DFT results

Cu2SO3 in P21/c (+0.8% biaxial strain parallel to (010)) was studied in PBEsol, where its optical absorption threshold at 10 per micron equals 2.282 eV, its optical reflectivity at a wavelength of 589 nm equals 23.95 %, its refractive index n (λ = 589 nm) equals 2.874, its k at 589 nm equals 0.330, its refractive index n (λ = 193 nm) equals 1.861 and its k at 193 nm equals 0.856.
Within rVV10, SnHgSeTe in R3m is found to have a volume of 28.9 Å^3/atom.
PdRbCsH4 in I-4m2 was studied in PBEsol, where its formation energy from the elements equals -0.31 eV per atom.
Within PBEsol, CuIrC4 in Cmmm (remark: without LO-TO splitting) is found to have a highest Γ-point phonon frequency of 764 1/cm.